First-principles data

| Compound | Symmetry | Theory | Remark | Enthalpy of formation [eV atom⁻¹] | measured |
|---|---|---|---|---|---|
| Cl8SnSr2 | #12 | DFT-HSE06 | doubtful: it includes the strain energy of another functional's geometry | -1.84 | - |
| Re3Si | Fm-3m | DFT-HSE06 | - | 0.09 | Re3Si (phase not stated): formation enthalpy = -12.6 kcal/mol (298 K) |
| NiO6PtSr2 | #148 | DFT-HSE06 | doubtful: it includes the strain energy of another functional's geometry | -1.49 | - |
| As4CdGe2Mg | #1 | DFT-PBEsol | - | -0.14 | - |
| Ag2LiSe2Tl | #164 | GAM | - | -0.28 | - |
| Cd2Pb2SSe2Te | #38 | PET-OMat-S (machine-learned potential) | - | -0.43 | - |
| S2SeSnTeZr | #8 | DFT-HSE06 | doubtful: it includes the strain energy of another functional's geometry | -0.84 | - |
| NpPt2Ge2 | I4/mmm | DFT-r2SCAN | not the ground state; doubtful: it includes the strain energy of another functional's geometry | -0.69 | - |